With r2SCAN shifted to the HSE06 gap, we obtain for Ba$_3$NpTi$_2$O$_9$ (P$\bar{3}$m1) a refractive index perpendicular to the c axis at 589 nm of 2.39 and a refractive index along the c axis at 589 nm of 2.44. With r2SCAN+U, we obtain for CaMg$_6$MnO$_8$ (P4/mmm) a V/N of 10.2 Å3/atom. Calculations on NbVF$_6$ (Fm$\bar{3}$m) with r2SCAN+U yield an average Bader volume of Nb of 10.6 Å³, an average Bader volume of V of 10.0 Å³ and an average Bader volume of F of 16.0 Å³. Calculations on NbAuB (Cmcm) with r2SCAN yield a 400–700 nm absorption cross section per volume of a sphere in water in the small-particle limit of 14 μm²/μm³ and a 700–1350 nm absorption cross section per volume of a sphere in water in the small-particle limit of 5.2 μm²/μm³.